Calculated properties

1. wurtzite AlN in P63mc, Li on Al's site next to O on N's site, charge -1: r2SCAN meta-GGA (remark: such values missed their lab check, which had only other elements) ΔE$_B$(Al 2p) relative to the perfect crystal (initial state, mean of 3 atoms 2.4 Å from the defect centre) 0.07 eV, ΔE$_B$(Al 2p) relative to the perfect crystal (initial state, mean of 2 atoms 3.3 Å from the defect centre) -0.79 eV, ΔE$_B$(Al 2p) relative to the perfect crystal (initial state, mean of 2 atoms 3.7 Å from the defect centre) -0.76 eV, ΔE$_B$(Al 2p) relative to the perfect crystal (initial state, mean of 2 atoms 4.0 Å from the defect centre) -0.80 eV
2. B3 AlAs, Se$_\text{As}$ defect, net charge +1 e: r2SCAN meta-GGA (remark: such values missed their lab check, which had only other elements; one k-point can split like atoms by about 0.3 eV) ΔE$_B$(Al 2p) relative to the perfect crystal (initial state, mean of 4 atoms 2.6 Å from the defect centre) 0.74 eV
3. α-Al2O3 in R-3c, Ge on Al's site next to Zn on Al's site, charge 0: r2SCAN meta-GGA (remark: such values missed their lab check, which had only other elements) ΔE$_B$(Al 2p) relative to the perfect crystal (initial state, mean of 2 atoms 2.8 Å from the defect centre) -0.03 eV, ΔE$_B$(Al 2p) relative to the perfect crystal (initial state, mean of 3 atoms 3.0 Å from the defect centre) -0.02 eV